Simulation summary

We ran SevenNet-0 (machine-learned potential) on a (100) slab of NbTaN2 in #44 (4.3 Å film) and found that its γ_surf is 2.53 J m-2.
When a (11-20) slab of WC-type NbN (8.8 Å film) is calculated with GGA-PBEsol, the γ_surf is 3.22 J m-2.
When the (110) surface of Pb3SeTe2 in I4/mmm (6.3 Å film) is calculated with GGA-PBEsol, the γ_surf is 0.17 J m-2.
We ran SevenNet-0 (machine-learned potential) on the (100) surface of Mg3Zn2O5 in C2/m (17.5 Å film) and found that its γ_surf is 2.22 J m-2.
We ran PET-OMat-S (machine-learned potential) on a (010) slab of W3Ge2Si4 in #42 (20.8 Å film) and found that its γ_surf is 1.60 J m-2.
We ran GGA-PBEsol on a (001) slab of monoclinic ZrO2 (10.6 Å film) (remark: doubtful: it includes the strain energy of another functional's geometry) and found that its γ_surf is 1.52 J m-2. In experiments on ZrO2 (monoclinic, P21/c), the mean surface energy is 2.9 J/m² (surface enthalpy, hydrated surface, averaged over facets, calorimetry on nanoparticles).
We ran vdW-DF-C09 on a (010) slab of TaLaO4 in #13 (5.7 Å film) and found that its γ_surf is 0.90 J m-2.
We ran GGA-PBEsol on a (11-20) slab of Zn2SSe in #156 (3.9 Å film) and found that its γ_surf is 0.35 J m-2.
When the (11-20) surface of AuCu3 in R-3m (6.7 Å film) is calculated with GGA-PBE (remark: doubtful: it includes the strain energy of another functional's geometry), the γ_surf is 1.46 J m-2.
When the (100) surface of PtNi6 in C2/m (10.0 Å film) is calculated with MACE-MPA-0 (machine-learned potential), the γ_surf is 2.69 J m-2.
We ran r²SCAN on the (001) surface of MoFe2B4 in Immm (6.3 Å film) (remark: doubtful: it includes the strain energy of another functional's geometry) and found that its γ_surf is 2.06 J m-2.
We ran PET-OMat-S (machine-learned potential) on a (010) slab of Ta2CSe in #44 (9.7 Å film) and found that its γ_surf is 1.71 J m-2.
When a (11-20) slab of GeSi5C2 in #160 (6.5 Å film) is calculated with PET-OMat-S (machine-learned potential), the γ_surf is 0.81 J m-2.
When a (10-11) slab of TiO2 in #180 (3.9 Å film) is calculated with GGA-PBEsol, the γ_surf is 0.54 J m-2. Experiment gives TiO2 (rutile, P42/mnm) a mean surface energy of 2.2 J/m² (calorimetry).
When a (11-20) slab of HgZnSSe in #156 (6.2 Å film) is calculated with GGA-PBE, the γ_surf is 0.21 J m-2.
When the (010) surface of B3AlP2As2 in Cm (5.1 Å film) is calculated with GGA-PBE (remark: doubtful: it includes the strain energy of another functional's geometry), the γ_surf is 0.93 J m-2.